At the r²SCAN level, HfMn2Ge2 (I4/mmm) shows a total magnetic moment per atom of 0.98 Bohr magnetons per atom. According to r²SCAN, Mn5Be7 (#164) has a calculated density of 4.72 g/cm^3, a decomposition energy (negative if stable) of 75 meV per atom, an atomisation energy per atom of 3.70 eV per atom and a DOS at the Fermi level of 0.35 per eV per atom. According to r²SCAN, La2GeAs (#141) has a shear modulus G of 27 GPa and an E-modulus of 72 GPa. At the r²SCAN level, Si5TeO12 (C2) shows a total magnetic moment per atom of 0.00 Bohr magnetons per atom. At the r²SCAN+rVV10 level, KSi2O4Br (R-3m) shows a total magnetic moment per atom of 0.00 Bohr magnetons per atom. At the r²SCAN level, Pa2Mo2O11 (#12) shows a calculated density of 4.71 g/cm^3, a decomposition energy (negative if stable) of 14 meV per atom and an atomisation energy per atom of 6.54 eV per atom. At the r²SCAN+rVV10 level, BiCuPdO4 (#15) shows a shear modulus G of 47.4 GPa and an E-modulus of 130 GPa. At the r²SCAN level, Li5Fe2N4 (#5) shows a total magnetic moment per atom of 0.09 Bohr magnetons per atom.